We ran r2SCAN meta-GGA on an interface-adjacent O vacancy for o-Hf0.5Zr0.5O2(100) on a-SiO2 (0.3 Å into the orthorhombic Hf0.5Zr0.5O2 from interface 1, total charge +2, reaction: H in the O vacancy + H on a nearby anion → the vacancy + H2) (remark: one path at one site in one model; an end point may not be fully relaxed; more than one step, with one saddle converged; the path dips below its end; not checked against measurements) and found that its activation energy of the reverse reaction is 0.67 eV.

We ran HSE06-D3(BJ)//r²SCAN+rVV10 on the reaction Ga(CH3)3(g) → Ga(CH3)2* + CH3* (dissociative adsorption) at two atoms of one trimer (bare As and bare As) on clean GaAs(111)B-2×2 (1.66 nm² cell) (remark: r2SCAN+rVV10 missed its lab check on barriers; other bonds change too) and found that its reverse reaction barrier is 0.80 eV.

We ran HSE06 hybrid DFT on oxygen vacancy (V_O) close to the interface between amorphous SiO2 and amorphous InGaZnO4 (model 2) (1.8 Å into the amorphous SiO2 from interface 1, total charge 0, reaction: Si-Si + HF → Si-F + H-Si) (remark: one path at one site in one model; may include a change elsewhere in the stack; not checked against measurements) and found that its activation energy of the reverse reaction is 3.79 eV.

We ran HSE06-D3(BJ)//r²SCAN+rVV10 with a ωB97M-V cluster correction on the etch step (*O)(*Si)(*SiH)SiF + HF(g) + H2O(g) → (*O)(*SiH)SiF2 + *SiH + H2O(g) (HF breaking the Si-Si back bond, with H2O as the proton's relay; O inserted in one of its back bonds) on H-terminated Si(100)-(2×1) (one H per dimer atom) (1.18 nm² slab model) (remark: r2SCAN+rVV10 missed its lab check on barriers; a higher saddle may lie on the way; the saddle covers only a later part of the step; the saddle covers only part of the step) and found that its reverse barrier from the adsorbed products is 2.10 eV.

When a Si DB with three Si nearest neighbours near the interface of Si(001)/SiO2/HfO2 (0.6 Å into the Si from interface 4, the lower (001) face of Si against SiO2, total charge 0, reaction: Si• + HF → Si-F + H) is calculated with r2SCAN meta-GGA (remark: one path at one site in one model; the released atom ends up bonded, not free; not checked against measurements), the activation energy of the reverse reaction is 1.36 eV.

When an N dangling bond (backed by three Ga) near the interface of Si3N4 on the polar faces of GaN (0.9 Å into the GaN from interface 2, the N face, (000-1), of GaN against Si3N4, total charge 0, reaction: N• + H2 → N-H + H) is calculated with LC-ωPBE (remark: one path at one site in one model; the released atom ends up bonded, not free; not checked against measurements), the activation energy of the reverse reaction is 1.22 eV.

We ran rev-vdW-DF2//r²SCAN+rVV10 on the reaction SiH4(g) → SiH3* + H* (dissociative adsorption; SiH3 goes to the Al adatom and H to the Al rest atom) at an adatom and the nearest rest atom (bare Al and bare Al) on Al-adatom (2 × 2) structure of the clean AlN(0001) surface (lateral cell size 1.00 nm²) (remark: r2SCAN+rVV10 missed its lab check on barriers; other bonds change too; the product isn't quite the equation's) and found that its reverse barrier (from an intermediate) is 1.14 eV.

When O-vacancy defect near the interface of an amorphous Al2O3 film on amorphous InGaZn4O7 (6.4 Å into the amorphous InGaZn4O7 from interface 1, total charge +1, reaction: H in the O vacancy → the vacancy + H on a nearby anion) is calculated with HSE06 hybrid DFT (remark: one path at one site in one model; the products have a lower arrangement; not checked against measurements), the activation energy of the reverse reaction is 1.18 eV and the total-energy change from initial to final state is -0.20 eV.

When a Ga dangling bond (backed by three N) near the interface of Al2SiO5 on GaN(0001) (0.9 Å into the GaN from interface 1, the Ga face, (0001), of GaN against Al2SiO5, total charge 0, reaction: Ga• + H2 → Ga-H + H) is calculated with HISS (remark: one path at one site in one model; the end was held apart, and is no minimum; the released atom ends up bonded, not free; not checked against measurements), the activation energy of the reverse reaction is 0.16 eV and the total-energy change from initial to final state is 0.45 eV.

We ran RPBE on a Si dangling bond (backed by two O and one Si) near the interface of SiO2 on Si(110) (1.4 Å into the amorphous SiO2 from interface 1, total charge 0, reaction: Si• + H2O → Si-OH + H) (remark: one path at one site in one model; the released atom ends up bonded, not free; an end point may not be fully relaxed; more than one step, with one saddle converged; not checked against measurements) and found that its activation energy of the reverse reaction is 0.97 eV.

We ran LC-ωPBE on a dangling bond of Si3≡Si• type near the Si(001)/Si2N2O interface (1.0 Å into the Si from interface 2, total charge 0, reaction: Si• + H2 → Si-H + H) (remark: one path at one site in one model; the released atom ends up bonded, not free; an end point may not be fully relaxed; the path dips below its end; the same calculation in HSE06 missed its lab check) and found that its activation energy of the reverse reaction is 0.84 eV and its total-energy change from initial to final state is -0.02 eV.

When normal Si-O bond near the interface of a-La2O3 on a-SiO2 (2.7 Å into the amorphous SiO2 from interface 1, total charge 0, reaction: Si-O + a free H atom → Si• + H-O) is calculated with LC-ωPBE (remark: one path at one site in one model; an end point may not be fully relaxed; may include a change elsewhere in the stack; more than one step, with one saddle converged; the path dips below its end; not checked against measurements), the activation energy of the reverse reaction is 0.27 eV.